{"formula": "Mg2HgZnTe4", "sg": "Pmm2", "case": "+0.8% biaxial strain in the (100) plane", "xc": "PBEsol", "remark": "without LO-TO splitting", "top zone-centre optical mode [cm⁻¹]": 259}
{"formula": "Pt3SSe2Te3", "sg": "P3m1", "case": "+3% uniaxial strain along [1-100]", "xc": "r²SCAN+D3(BJ)", "remark": "without LO-TO splitting", "top zone-centre optical mode [cm⁻¹]": 276}
{"formula": "Ba2IrZnO6", "sg": "Fm-3m", "xc": "HSE06", "remark": "not the ground state; without LO-TO splitting", "top zone-centre optical mode [cm⁻¹]": 770}
{"formula": "Al4NPAs2", "sg": "Amm2", "xc": "GFN1-xTB (tight binding)", "remark": "without LO-TO splitting", "top zone-centre optical mode [cm⁻¹]": 469}
{"formula": "MgY2Rh2", "sg": "Immm", "case": "at 1.5 GPa", "xc": "HSE06", "remark": "without LO-TO splitting", "top zone-centre optical mode [cm⁻¹]": 329}
{"formula": "In4AlP4Sb", "sg": "Imm2", "case": "ε_[010] = +1.5%, uniaxial", "xc": "PBEsol", "remark": "without LO-TO splitting", "top zone-centre optical mode [cm⁻¹]": 382}
{"formula": "La2Br4ICl", "sg": "Amm2", "xc": "PBEsol", "remark": "without LO-TO splitting", "top zone-centre optical mode [cm⁻¹]": 216}
{"formula": "W3Mn", "sg": "Cmmm", "xc": "r²SCAN", "remark": "without LO-TO splitting", "top zone-centre optical mode [cm⁻¹]": 253}